{"formula": "NaBr(100)/La2O2S(0001) interface", "xc": "r2SCAN+rVV10", "interfacial work of separation [J m-2]": 0.324, "minimum interfacial distance [Å]": 2.59, "interface dipole potential [eV]": 0.203}
{"formula": "In0.5Ga0.5As0.5625P0.4375/In0.5Al0.25Ga0.25P heterojunction grown on GaAs(001)", "xc": "HSE06 + SOC", "valence-band offset (In0.5Ga0.5As0.5625P0.4375 minus In0.5Al0.25Ga0.25P) [eV]": 0.519, "calculated Eg(In0.5Ga0.5As0.5625P0.4375) [eV]": 1.26}